First-principles data

Crystal  Case  Theory  Remark  ⟨d⟩ of the stretching bonds [angstrom]
amorphous SiO$_2$ surface model (OH coverage = 4.1 nm⁻²)  band of the Si-O stretch of O bonded to Hf and Si (one mode per cell) at the reacting site after the step O-H* + O-Hf(OMe)3* → (O)2Hf(OMe)2* + MeOH (earlier: Hf(OMe)4 monomer binds at O-H and loses OMe as MeOH), 1.5 nm² surface cell  PBEsol  one small patch, and a learned potential made the glass; the product may have lower forms  1.603